DFT results

We ran r2SCAN+rVV10 on amorphous SiO2-GeO2 (molar ratio 89:11) (remark: a learned potential made the glass; this method failed its lab check; its conductivities tend to be low) and found that its Allen-Feldman thermal conductivity (100 K) is 0.449 W/(m K), its Allen-Feldman thermal conductivity (150 K) is 0.612 W/(m K), its Allen-Feldman thermal conductivity (200 K) is 0.722 W/(m K), its Allen-Feldman thermal conductivity (250 K) is 0.801 W/(m K), its Allen-Feldman thermal conductivity (400 K) is 0.942 W/(m K) and its Allen-Feldman thermal conductivity (500 K) is 0.994 W/(m K).

When amorphous SnO2–ZnO–Ga2O3–Al2O3 (64.4 mol% SnO2, 22.6 mol% ZnO, 7.9 mol% Ga2O3, 5.1 mol% Al2O3) is calculated with r2SCAN+rVV10 (remark: a learned potential made the glass; this method failed its lab check; its conductivities tend to be low), the Allen-Feldman thermal conductivity (600 K) is 0.908 W/(m K).